formula; case; theory; remark; lattice thermal conductivity at 200 K [W/(m K)]; lattice thermal conductivity at 400 K [W/(m K)]; lattice thermal conductivity at 600 K [W/(m K)]
β-SiC; Ge_C defect, neutral, 1e20 defects/cm³; r²SCAN + T-matrix and Boltzmann transport; "this method missed its lab check; may not be converged in the phonon mesh"; 317; 175; 124